## Si(001)-(2×1) with all other surface sites capped by H, reaction SiF4(g) → SiF3* + F* (dissociative adsorption) at neighbouring atoms of two dimers in one row (bare Si and bare Si), periodic surface cell, 2.36 nm²
ωB97M-V//r2SCAN+rVV10 results
remark: not checked against measurements
adsorption energy before reaction (negative if bound): -0.26 eV
reaction energy (from the separated reactants to the product): -2.39 eV

## adsorbate-free GaAs(110), etch step SOCl2(g) → Cl (on 1 Ga) + SOCl (on 1 As) (SOCl2 breaking its S-Cl bond), supercell cross-section 1.35 nm²
r2SCAN+rVV10 results
remark: not checked against measurements
adsorption energy before reaction (negative if bound): -0.63 eV
reaction energy (from the separated reactants to the product): -1.71 eV

## fluorinated hexagonal wurtzite (P6_3mc) ZnO(10-10) with 11.9 F/nm², ligand transfer F* + Sn(CH3)4 → CH3* + SnF(CH3)3, which hands CH3 to a top Zn atom (originally bonded to 4 F and 1 O), 1.34 nm^2 surface supercell
r2SCAN+rVV10 results
remark: not checked against measurements; the surface is metastable, as it has a lower form
adsorption energy before reaction (negative if bound): -0.54 eV
reaction energy (from the separated reactants to the separated products): 0.45 eV
reaction energy (from the separated reactants to the adsorbed products, before desorption): -0.56 eV
desorption energy of the gaseous product: 1.01 eV
reaction energy (from the separated reactants to the separated products, in the surface's lowest form found): 0.27 eV

## β-Si$_3$N$_4$(0001) (OH: 6.0 nm⁻², NH: 6.0 nm⁻²), etch step (*N)2(*NH)SiF + HF(g) → (*N)2SiF2···*NH2 (HF adding across the Si-N back bond (to *NH)), supercell cross-section 1.50 nm²
HSE06-D3(BJ)//r2SCAN+rVV10 with a ωB97M-V cluster correction results
remark: not checked against measurements; the surface is metastable, as it has a lower form
adsorption energy before reaction (negative if bound): -0.56 eV

## α-cristobalite SiO$_2$(101) with a single-silanol density of 4.9 nm⁻², reaction O-WF3(OH)2* + H2O → O-WF2(OH)3* + HF (co-reactant's ligand exchange; following O-H* + WF6 → O-WF5* + HF and then O-WF5* + H2O → O-WF4(OH)* + HF and then O-WF4(OH)* + H2O → O-WF3(OH)2* + HF; the grafted W is bonded to one O of the surface), slab area 1.63 nm² per cell
HSE06-D3(BJ)//r2SCAN+rVV10 results
remark: not checked against measurements
adsorption energy before reaction (negative if bound): -0.82 eV
reaction energy (from the separated reactants to the separated products): 0.37 eV
reaction energy (from the separated reactants to the separated products, at the best site found): 0.30 eV
reaction energy (from the separated reactants to the adsorbed products, before desorption): -0.17 eV
desorption energy of the gaseous product: 0.55 eV

## Ge(100)-(2×1), with one H on each dimer atom, etch step (*Ge)2(*GeH)Ge(CH3) + HCl(g) → (*Ge)2GeCl(CH3) + *GeH2 (HCl breaking the Ge-Ge dimer bond), 1.28 nm² cell
rev-vdW-DF2//r2SCAN+rVV10 results
remark: not checked against measurements
adsorption energy before reaction (negative if bound): -0.17 eV
reaction energy (from the separated reactants to the product): -0.37 eV

## otherwise clean InP(110), reaction AsH2C(CH3)3(g) + CH3* → AsHC(CH3)3* + CH4(g) (exchange with a surface group; the molecule's H atom bonds to the surface group's C atom, and the rest of the molecule stays on the surface) at a surface In atom, a neighbouring P bears H, 1.47 nm² cell
r2SCAN+rVV10 results
remark: not checked against measurements
adsorption energy before reaction (negative if bound): -1.08 eV
reaction energy (from the separated reactants to the separated products): -1.14 eV
reaction energy (from the separated reactants to the adsorbed products, before desorption): -1.39 eV
desorption energy of the gaseous product: 0.25 eV

## fluorinated α-phase Al$_2$O$_3$(0001) with 15.3 F per square nanometre, ligand transfer F* + Zn(C2H5)2 → C2H5* + ZnF(C2H5), which hands C2H5 to a top Al atom (originally bonded to 3 O and 3 F), 1.37 nm^2 surface supercell
RPBE//r2SCAN+rVV10 results
remark: not checked against measurements
adsorption energy before reaction (negative if bound): 0.26 eV
reaction energy (from the separated reactants to the separated products): 2.20 eV
reaction energy (from the separated reactants to the adsorbed products, before desorption): 1.56 eV
desorption energy of the gaseous product: 0.63 eV

## hydroxylated monoclinic HfO$_2$(-111) surface bearing 2.3 terminal OH and 2.3 bridging OH per nm², reaction OH* + tBuOH → OtBu* + H2O (surface group's replacement), slab area 1.31 nm² per cell
r2SCAN+rVV10 results
remark: not checked against measurements
adsorption energy before reaction (negative if bound): -1.50 eV
reaction energy (from the separated reactants to the separated products): -0.09 eV
reaction energy (from the separated reactants to the separated products, at the best site found): -0.23 eV
reaction energy (from the separated reactants to the adsorbed products, before desorption): -1.07 eV
desorption energy of the gaseous product: 0.99 eV